Relaxed structures from a DFT study of the aqueous equilibrium [Pb(C2H7NO)(H2O)3]²⁺ + C2H7NO ⇌ [Pb(C2H7NO)2(H2O)2]²⁺ + H2O; ligand, in any protonation state: ethanolamine

They can include metastable forms and fragments. Learned potentials proposed many of the starting structures.

A dissolved species (4 C, 18 H, 2 N, 4 O and 1 Pb atoms, charge +2, singlet), relaxed in B3LYP-D4 in a continuum of water:
29
pbc="F F F"
Pb 1.369 1.019 -0.907
N -1.119 0.779 -0.909
C -1.874 -0.027 0.077
C -2.139 0.685 1.387
O -0.921 0.932 2.112
H -1.266 0.381 -1.84
H -1.507 1.728 -0.955
H -1.332 -0.966 0.253
H -2.861 -0.29 -0.338
H -2.65 1.646 1.203
H -2.801 0.05 1.994
N 1.362 -1.493 -1.202
C 2.009 -2.119 -0.035
C 1.335 -1.667 1.247
O 1.365 -0.235 1.322
H 1.868 -1.719 -2.061
H 0.408 -1.844 -1.321
H 1.975 -3.22 -0.085
H 3.067 -1.814 -0.029
H 1.863 -2.096 2.114
H 0.289 -2.013 1.271
O 0.81 0.702 -3.531
O 0.64 2.917 1.015
H -1.129 1.107 3.043
H 0.54 0.098 1.753
H 0.151 0.018 -3.732
H 0.452 1.511 -3.93
H 0.006 2.325 1.481
H 0.091 3.603 0.603

A dissolved species (4 C, 14 H, 2 N, 2 O and 1 Pb atoms, charge +2, singlet), relaxed in B3LYP-D4 in a continuum of water:
23
pbc="F F F"
Pb 0.633 -1.412 -1.116
N 0.814 1.056 -1.005
C 1.469 1.544 0.225
C 2.737 0.761 0.498
O 2.38 -0.629 0.621
H -0.122 1.459 -1.101
H 1.343 1.349 -1.833
H 0.763 1.421 1.059
H 1.72 2.614 0.148
H 3.457 0.885 -0.327
H 3.201 1.113 1.432
N -0.763 -1.174 0.916
C -1.99 -0.381 0.698
C -2.701 -0.835 -0.559
O -1.791 -0.684 -1.664
H -0.999 -2.122 1.222
H -0.193 -0.762 1.659
H -1.702 0.677 0.607
H -2.681 -0.472 1.552
H -3.598 -0.219 -0.725
H -3.006 -1.892 -0.474
H 3.18 -1.178 0.62
H -2.152 -1.121 -2.452

A dissolved species (4 C, 16 H, 2 N, 3 O and 1 Pb atoms, charge +2, singlet), relaxed in B3LYP-D4 in a continuum of water:
26
pbc="F F F"
Pb 1.351 -0.729 0.65
N 1.151 0.677 -1.439
C 0.129 0.181 -2.379
C 0.27 -1.315 -2.572
O 0.127 -1.942 -1.286
H 0.963 1.647 -1.175
H 2.075 0.671 -1.879
H -0.862 0.414 -1.962
H 0.205 0.675 -3.361
H -0.512 -1.681 -3.255
H 1.257 -1.561 -2.997
N -0.972 0.041 1.027
C -1.118 1.501 1.181
C -0.099 2.037 2.166
O 1.212 1.709 1.677
H -1.294 -0.442 1.87
H -1.552 -0.302 0.258
H -2.128 1.767 1.534
H -0.973 1.968 0.196
H -0.208 3.13 2.257
H -0.248 1.583 3.161
O 0.011 -2.99 1.578
H 0.367 -2.881 -1.344
H 1.87 1.865 2.372
H -0.149 -2.953 2.535
H -0.873 -3.069 1.186

A dissolved species (4 C, 18 H, 2 N, 4 O and 1 Pb atoms, charge +2, singlet), relaxed in B3LYP-D4 in a continuum of water:
29
pbc="F F F"
Pb -0.814 1.46 0.31
N -0.19 1.146 2.789
C 0.924 0.282 3.23
C 0.586 -1.195 3.229
O 0.378 -1.68 1.891
H -1.045 0.906 3.301
H 0.019 2.114 3.047
H 1.792 0.469 2.58
H 1.222 0.537 4.261
H -0.32 -1.381 3.833
H 1.425 -1.742 3.687
N 1.245 0.065 -2.765
C 0.267 1.003 -3.38
C -1.141 0.448 -3.385
O -1.574 0.201 -2.046
H 1.156 0.058 -1.672
H 1.134 -0.891 -3.126
H 0.318 1.944 -2.814
H 0.571 1.2 -4.417
H -1.795 1.186 -3.876
H -1.178 -0.489 -3.968
O -1.906 -0.707 0.889
O 1.059 0.306 -0.168
H -1.131 -1.223 1.239
H 1.052 -0.488 0.397
H 0.424 -2.648 1.894
H -2.504 -0.071 -2.055
H 2.205 0.354 -2.982
H -2.18 -1.164 0.077

A dissolved species with 12 outer waters (4 C, 40 H, 2 N, 15 O and 1 Pb atoms, charge +2, singlet), relaxed in B3LYP-D4 in a continuum of water:
62
pbc="F F F"
Pb 1.777 1.016 -0.711
N 1.085 2.057 -2.925
C 0.042 1.276 -3.613
C 0.35 -0.207 -3.544
O 0.424 -0.599 -2.165
H 0.789 3.027 -2.8
H 1.948 2.07 -3.485
H -0.925 1.477 -3.129
H -0.051 1.568 -4.673
H -0.445 -0.778 -4.05
H 1.31 -0.427 -4.04
N -0.495 1.812 -0.114
C -0.555 3.272 0.074
C 0.506 3.723 1.061
O 1.8 3.333 0.588
H -0.762 1.327 0.747
H -1.16 1.509 -0.829
H -1.545 3.589 0.443
H -0.392 3.752 -0.902
H 0.459 4.819 1.174
H 0.321 3.268 2.048
O 0.944 -0.614 1.298
H 0.751 -1.549 -2.082
H 2.359 3.054 1.359
H 1.104 -0.058 2.095
H 0.002 -0.881 1.392
O -0.779 -4.228 1.244
H 0.176 -3.982 1.192
H -0.829 -5 1.828
O 3.628 1.707 -4.524
H 4.193 2.472 -4.712
H 4.198 1.108 -4.018
O -1.527 -3.885 -1.435
H -1.357 -4.145 -0.503
H -1.822 -2.951 -1.36
O 1.741 -3.171 0.851
H 1.601 -2.228 1.116
H 2.56 -3.46 1.281
O -4.12 -0.78 1.99
H -4.12 -0.159 1.22
H -4.302 -0.227 2.765
O -1.985 -1.115 -0.951
H -1.737 -1.262 -0.014
H -1.147 -0.839 -1.392
O 1.016 0.872 3.654
H 0.55 0.096 4.059
H 0.329 1.549 3.554
O 3.181 2.368 2.71
H 3.927 1.816 2.428
H 2.537 1.743 3.108
O 1.12 -3.119 -1.864
H 0.205 -3.488 -1.804
H 1.457 -3.181 -0.941
O -1.547 -1.651 1.846
H -1.476 -2.624 1.715
H -2.503 -1.411 1.958
O -3.909 0.726 -0.32
H -3.173 0.156 -0.655
H -3.507 1.595 -0.168
O -0.349 -1.365 4.368
H -1.039 -1.285 5.044
H -0.833 -1.485 3.516

A dissolved species with 12 outer waters (4 C, 38 H, 2 N, 14 O and 1 Pb atoms, charge +2, singlet), relaxed in B3LYP-D4 in a continuum of water:
59
pbc="F F F"
Pb 0.901 -0.577 0.199
N 0.296 1.762 0.766
C 0.94 2.271 1.99
C 2.404 1.875 2.029
O 2.474 0.444 2.016
H -0.721 1.839 0.829
H 0.577 2.303 -0.059
H 0.419 1.836 2.856
H 0.86 3.368 2.061
H 2.94 2.28 1.155
H 2.875 2.269 2.944
N -0.494 -1.23 2.127
C -1.901 -0.813 1.996
C -2.431 -1.177 0.622
O -1.596 -0.56 -0.368
H -0.412 -2.254 2.112
H -0.086 -0.905 3.006
H -1.956 0.275 2.146
H -2.535 -1.291 2.761
H -3.467 -0.819 0.513
H -2.418 -2.269 0.479
H 3.349 0.095 1.699
H -1.643 -1.04 -1.247
O 0.461 2.066 -2.353
H -0.503 2.051 -2.138
H 0.569 2.748 -3.052
O -0.944 -3.978 -1.41
H -1.183 -3.178 -1.93
H -0.493 -4.562 -2.038
O -1.502 -1.622 -2.779
H -0.636 -1.213 -3.039
H -2.194 -1.058 -3.201
O 0.23 -3.97 1.079
H -0.162 -3.937 0.172
H 0.111 -4.885 1.372
O -3.252 0.305 -3.7
H -4.2 0.142 -3.582
H -3.007 0.936 -2.982
O -2.929 3.875 0.033
H -3.472 3.587 0.784
H -2.14 4.265 0.441
O 0.86 -0.409 -3.386
H 1.601 -0.814 -2.911
H 0.768 0.502 -2.999
O 4.41 -1.087 1.025
H 5.252 -1.226 1.485
H 3.838 -1.851 1.289
O 2.687 -3.004 1.991
H 1.855 -3.335 1.585
H 2.4 -2.501 2.786
O 1.945 -1.259 4.084
H 2.575 -1.178 4.815
H 2.162 -0.522 3.466
O -2.192 1.792 -1.632
H -2.491 2.525 -1.045
H -2.036 1.019 -1.041
O 0.789 3.999 -4.341
H 0.83 3.607 -5.228
H 1.622 4.488 -4.254

A dissolved species with 12 outer waters (4 C, 42 H, 2 N, 16 O and 1 Pb atoms, charge +2, singlet), relaxed in B3LYP-D4 in a continuum of water:
65
pbc="F F F"
Pb 1.146 0.602 -0.662
N 0.122 1.689 -2.793
C -0.874 0.838 -3.461
C -0.353 -0.58 -3.588
O -0.093 -1.082 -2.273
H -0.27 2.605 -2.569
H 0.916 1.863 -3.415
H -1.791 0.839 -2.853
H -1.136 1.213 -4.464
H -1.103 -1.212 -4.092
H 0.576 -0.599 -4.183
N -1.166 0.769 0.183
C -1.747 2.12 0.11
C -0.83 3.134 0.768
O 0.462 3.087 0.152
H -1.13 0.45 1.157
H -1.75 0.101 -0.32
H -2.729 2.159 0.611
H -1.905 2.377 -0.947
H -1.263 4.143 0.667
H -0.724 2.908 1.841
O 1.253 -1.993 0.392
H 0.388 -1.957 -2.303
H 1.149 3.3 0.834
H 1.87 -1.968 1.154
H 0.361 -2.16 0.785
O 1.593 0.806 2.153
H 0.717 0.693 2.578
H 1.867 1.741 2.262
O 2.468 3.421 1.921
H 3.165 3.56 1.226
H 2.507 4.188 2.512
O 0.638 -2.097 4.418
H 0.288 -2.978 4.217
H 1.453 -2.013 3.867
O 1.1 -3.437 -1.936
H 0.292 -3.982 -1.774
H 1.32 -3.074 -1.047
O -1.295 -4.734 -1.326
H -1.131 -4.963 -0.383
H -1.823 -3.91 -1.283
O 2.734 -1.55 2.713
H 2.509 -0.594 2.579
H 3.682 -1.592 2.904
O -0.798 -5.1 1.429
H -0.94 -4.134 1.565
H 0.153 -5.231 1.557
O 4.097 3.764 -0.21
H 3.384 3.954 -0.869
H 4.516 2.946 -0.518
O 1.935 4.296 -1.846
H 1.771 5.247 -1.934
H 1.248 3.972 -1.22
O -2.36 -2.107 -1.09
H -1.583 -1.709 -1.55
H -3.107 -1.489 -1.262
O -0.835 -0.204 3.137
H -0.361 -0.874 3.698
H -1.475 0.228 3.723
O -1.272 -2.403 1.394
H -1.783 -2.208 0.57
H -1.362 -1.636 1.994
O -4.323 -0.182 -1.515
H -4.105 0.587 -0.963
H -4.264 0.152 -2.424
